DFT results

L12 Fe₃Pd (#221), FM / DFT (LDA) (remark: doubtful: it includes the strain energy of another functional's geometry) / enthalpy of formation 0.18 eV atom⁻¹
CuLa (#62) / r2SCAN+rVV10 (remark: doubtful: it includes the strain energy of another functional's geometry) / enthalpy of formation -0.16 eV atom⁻¹
PdNa₂GeO₄ (#164) / DFT (PBEsol) / enthalpy of formation -0.90 eV atom⁻¹
GaAlCu₂O₄ (#164) / MACE-MPA-0 (machine-learned potential) / enthalpy of formation -1.83 eV atom⁻¹
wurtzite-stannite ZnCu₂GeS₄ / PET-OMat-S (machine-learned potential) / enthalpy of formation -0.46 eV atom⁻¹
Ge₃As₄ (#227) / PET-OMAD-S (machine-learned potential) / enthalpy of formation 0.20 eV atom⁻¹
PbEuLi (#186) / PBE+U / enthalpy of formation -0.44 eV atom⁻¹
PbSi₉ (#5) / PBE+D3 (remark: doubtful: it includes the strain energy of another functional's geometry) / enthalpy of formation 0.36 eV atom⁻¹
Al₃SbAs₂ (#156) / DFT (PBEsol) / enthalpy of formation -0.29 eV atom⁻¹
CdSnSSe (#160) / DFT (LDA) / enthalpy of formation -0.46 eV atom⁻¹
Fe₃MnLi₄O₈ (#2) / PBE+U / enthalpy of formation -2.00 eV atom⁻¹
AlScYN₃ (#38) / MACE-MPA-0 (machine-learned potential) / enthalpy of formation -1.38 eV atom⁻¹
Zr₅S₂Se₈ (#164) / optB88-vdW / enthalpy of formation -1.50 eV atom⁻¹
Sn₃Cd₃Mg₂O₈ (#99) / MACE-MPA-0 (machine-learned potential) (remark: doubtful: it includes the strain energy of another functional's geometry) / enthalpy of formation -1.41 eV atom⁻¹
orthorhombic SnCdO₃ / PBE+D3 (remark: doubtful: it includes the strain energy of another functional's geometry) / enthalpy of formation -1.48 eV atom⁻¹
Mn₃Pr₂Sb₄S₁₂ (#8) / DFT (PBE) / enthalpy of formation -1.05 eV atom⁻¹
TaFePb₂O₆ (#225), FM / vdW-DF (remark: doubtful: it includes the strain energy of another functional's geometry) / enthalpy of formation -2.04 eV atom⁻¹
Sn₂GeSiO₈ (#35) / DFT (PBEsol) / enthalpy of formation -1.99 eV atom⁻¹
PtHfSe₄ (#10) / r2SCAN+D3(BJ) / enthalpy of formation -0.91 eV atom⁻¹
WTaSe₂S₂, isolated sheet / DFT (r2SCAN) / enthalpy of formation -0.88 eV atom⁻¹
SnWSe₄ (#156) / rev-vdW-DF2 / enthalpy of formation -0.21 eV atom⁻¹
In3Ga (Cmmm) / DFT (PBEsol) / enthalpy of formation 0.03 eV atom⁻¹
GeSi₅ (#156) / DFT (PBE) / enthalpy of formation 0.01 eV atom⁻¹
TiMoHfO₆ (#156) / DFT (PBEsol) (remark: doubtful: it includes the strain energy of another functional's geometry) / enthalpy of formation -2.82 eV atom⁻¹
ScMn6Sn4Ge2 (P6/mmm) / optB86b-vdW (remark: doubtful: it includes the strain energy of another functional's geometry) / enthalpy of formation -0.23 eV atom⁻¹
spinel Ni₂MgO₄ / DFT (PBEsol) / enthalpy of formation -1.48 eV atom⁻¹
CdAu₂GeO₄ (#164) / PBE+D3 (remark: doubtful: it includes the strain energy of another functional's geometry) / enthalpy of formation -0.49 eV atom⁻¹
LaBi2 (Cmmm) / PBE+D3(BJ) / enthalpy of formation -0.76 eV atom⁻¹
SbInSe₂Te, isolated sheet / DFT (PBEsol) (remark: doubtful: it includes the strain energy of another functional's geometry) / enthalpy of formation -0.25 eV atom⁻¹
B20 NiSi (#198) / vdW-DF2 / enthalpy of formation -0.08 eV atom⁻¹ [expt.: NiSi (Pnma): formation enthalpy -20.6 kcal/mol (298 K)]
SiC (#187) / DFT (r2SCAN) / enthalpy of formation 1.12 eV atom⁻¹ [expt.: SiC (3C, F-43m): formation enthalpy -66.9 kJ/mol (300 K)]
FeCrV₂ (#123) / TPSS (remark: doubtful: it includes the strain energy of another functional's geometry) / enthalpy of formation -0.16 eV atom⁻¹